Simulation summary

Crystal & Space group & System & Functional & Remark & Result \\
\hline
Ru2 Ta1 V1 & P4/mmm, tetragonal & - & LDA & - & density of states within about 0.2 eV of the Fermi level 0.978 states/eV per atom; mean Fermi velocity 3.454 10⁵ m/s \\
C54 TiSi$_{2}$ (001) & - & 4.3 Å thin film & PBEsol & - & density of states within about 0.2 eV of the Fermi level 0.768 states/eV per atom \\
ordered Hf$_{0.75}$Ti$_{0.25}$C (11$\bar{2}$0) & R$\bar{3}$m, rhombohedral & 8.0 Å thin film & PBE & - & density of states within about 0.2 eV of the Fermi level 0.398 states/eV per atom \\
Zn & - & (0001) surface slab, roughly 7 Å in thickness, outermost Zn sites occupied by Hg & RPBE & doubtful & density of states within about 0.2 eV of the Fermi level 0.275 states/eV per atom \\
MoGeSi & I4mm & (110) surface, 4.6 Å film & PBE & - & density of states within about 0.2 eV of the Fermi level 0.714 states/eV per atom \\
LaPd2As2 & I4/mmm & (100) surface, 10.6 Å film & RPBE & - & density of states within about 0.2 eV of the Fermi level 0.385 states/eV per atom \\
ordered CuIn$_{0.5}$Al$_{1.5}$ (110) & Fmm2, orthorhombic & 8.6 Å thin film & PBEsol & doubtful & density of states within about 0.2 eV of the Fermi level 0.319 states/eV per atom \\
TiTaSi4 & Pmma & (100) surface, 7.1 Å film & PW91 & - & density of states within about 0.2 eV of the Fermi level 0.419 states/eV per atom \\
VWN2 & Imm2 & - & r2SCAN & - & density of states within about 0.2 eV of the Fermi level 0.510 states/eV per atom; mean Fermi velocity 3.963 10⁵ m/s \\
rock-salt InN & Fm-3m & - & PBE+D4 & doubtful & density of states within about 0.2 eV of the Fermi level 0.008 states/eV per atom \\
Nb1 Se2 & P6$_{3}$/mmc, hexagonal & atomically thin sheet, 1-layer & rev-vdW-DF2 & - & density of states within about 0.2 eV of the Fermi level 0.893 states/eV per atom \\
Mo1 Si6 W2 & Fmmm, orthorhombic & - & PBE & - & density of states within about 0.2 eV of the Fermi level 0.083 states/eV per atom; shear modulus (Hill average) 186.9 GPa; Young's modulus (Hill average) 434.4 GPa \\
Tl & P63/mmc & - & PBEsol & - & density of states within about 0.2 eV of the Fermi level 0.386 states/eV per atom; mean Fermi velocity 12.60 10⁵ m/s \\
L10 PtZn & P4/mmm, tetragonal & - & revPBE & - & density of states within about 0.2 eV of the Fermi level 0.224 states/eV per atom; mean Fermi velocity 11.36 10⁵ m/s \\
C1 N3 Ta2 W2 & Imm2, orthorhombic & - & r2SCAN & - & density of states within about 0.2 eV of the Fermi level 0.247 states/eV per atom \\
Pb & - & (0001) film, about 12 Å thick, with Li for the outermost Pb & PBEsol & doubtful & density of states within about 0.2 eV of the Fermi level 0.632 states/eV per atom \\